Computed values

In₂GaP₂As(010) slab (Imm2), 18.4 Å thick / PBEsol / electron affinity 4.2 eV
Rh₃Se₈ (R-3) / revPBE / DOS within ~0.4 eV of EF 0.286 states/eV per atom
In₂GeSiO₇ (Cm), N incorporated on the O sublattice (site 3 of 5), 1/21 substitution / PBEsol / cell parameter a 6.656 Å / b lattice parameter 8.786 Å / lattice constant c 4.867 Å / ⟨d⟩ from the doped site to its 2 NNs 1.726 Å / relative variation of the volume per atom 1.019 %
V₅B₂Si (Fmmm), O incorporated on the B sublattice, 1/8 substitution / PBEsol / DOS within ~0.4 eV of EF 0.415 states/eV per atom
BaSrZr₂O₆ (Pmn2₁) / rigid-ion Morse (force field) / largest normal-mode wavenumber at the simulation cell's Brillouin-zone center 943.1 cm-1
Ni₂CuSn(100) slab (Ama2), 8.5 Å thick / PBE / γ_surf 1.4 J m⁻²
TaMoC2 (Imm2), W substituting for Ta, 25% W / r2SCAN / cell parameter a 2.953 Å / b lattice parameter 5.702 Å / lattice constant c 5.138 Å / ⟨d⟩ from the doped site to its 6 NNs 2.204 Å / relative variation of the volume per atom -1.293 %
L12-ordered Fe₃Pt(111) slab, 4.2 Å thick / WC (remark: doubtful: it includes the strain energy of another functional's geometry) / γ_surf 2.5 J m⁻²
TaNbAsP(010) slab (Imm2), 6.8 Å thick / r2SCAN / work function 4.8 eV
InGaAlN₃ (P2₁) / PBEsol / V/N 12 Å3/atom
Pb₆SSe₃Te₂ (Pm), neutral S on the Pb site (site 2 of 6), 24-atom supercell, elemental reference states / PBE (remark: doubtful: it includes the strain energy of another functional's geometry) / formation energy 2.4 eV
Ga₃P₂As(110) slab (Cmc2₁), 3.8 Å thick / PBEsol / γ_surf 0.6 J m⁻²